With r2SCAN, we obtain for Zr3Mn2Cu intermetallic (space group P4/mmm, #123) an interband ε2 (3 eV) of 11 and an interband ε2 (5 eV) of 8.3.
With r2SCAN, we obtain for Na3In(PO4)2 (space group C2/m) a bulk modulus of 81 GPa.
Calculations on TlZnGaO4 (thallium zinc gallium oxide) (space group R3m, #160) with HSE06 yield a computed least direct gap of 1.96 eV, a computed band gap with spin-orbit coupling of 1.94 eV and a computed least direct gap with spin-orbit coupling of 1.94 eV.
With r2SCAN, we obtain for Mg14GaSb (space group P-6m2) a plasma frequency of 4.52 eV, a rms Fermi velocity of 7.33 ×10⁵ m/s, a resistivity times mean free path of 18.6 ×10⁻¹⁶ Ω m², a lowest plasma frequency of 4.34 eV, a highest plasma frequency of 4.86 eV and a resistivity times mean free path along best axis of 16.9 ×10⁻¹⁶ Ω m².
With r2SCAN, we obtain for TaO5P (space group Pnma, #62) a shear modulus of 65.0 GPa, a Young's modulus of 172 GPa, a Poisson ratio of 0.32, a density of 4.75 g/cm³, a hydrostatic bulk modulus of 161 GPa and a universal anisotropy index of 0.28.
Calculations on CaHfSe3 (calcium hafnium selenide) (space group P6_3/mmc, #194) with r2SCAN+rVV10 yield a mean Bader charge (Ca) of 1.64 e, a mean Bader charge (Hf) of 2.01 e and a mean Bader charge (Se) of -1.21 e.
Calculations on K2MgNp3O12 (space group P-1) with r2SCAN+U yield an other spins edge below the valence band top of 0.04 eV and an other spins edge above the conduction band bottom of 0.01 eV.
With r2SCAN+rVV10 shifted to the HSE06 gap, we obtain for C3H5N5O3Zn (space group Cc, #9) an onset of direct absorption at 1 per μm of 6.36 eV, a computed onset above band gap of 0.13 eV, an onset of direct absorption at 10 per μm of 6.55 eV, a direct absorption at 589 nm of 0.00 per μm and an efficiency of an ideal solar cell 0.5 μm thick by direct absorption of 0.0 %.
With r2SCAN+rVV10 shifted to the HSE06 gap, we obtain for ScRbP2S7 (space group C2, #5) a refractive index at 589 nm (nearly perpendicular to the ab plane) of 2.24, a refractive index at 589 nm (along b) of 2.31 and a refractive index at 589 nm (at 5° from a) of 2.37.
With r2SCAN+rVV10, we obtain for K2CuAuI6 (potassium copper gold iodide) (space group I4/mmm, #139) a mean Bader basin volume (K) of 26.6 Å³, a mean Bader basin volume (Cu) of 14.3 Å³, a mean Bader basin volume (Au) of 22.1 Å³ and a mean Bader basin volume (I) of 47.6 Å³.
With r2SCAN+U, we obtain for Cu3BrF4 (space group P-1) a net moment of 0.00 μB per atom.
With r2SCAN, we obtain for TlPuO3 (space group Fd-3m) a magnetisation of 0.39 T.